crystal  case  theory  remark  transition-state distance of the cleaved C-C bond [Å]  O-Cu interatomic distance at the TS geometry (shorter of two bonds broken in the reaction) [Å]  oxygen–copper distance in the transition state for the longer of the two such bonds broken in the reaction [Å]  lower limit of the transition-state imaginary frequency [cm-1]
clean copper (111) surface  reaction C2H3O2* → CH3* + CO2 at a full inhibitor layer of acetic acid (bound by AcOH → C2H3O2* + ½ H2; 6.7 per nm²), 1.48 nm² supercell  r2SCAN+rVV10  a surface atom is also pulled from its site  2.11  2.01  2.03  243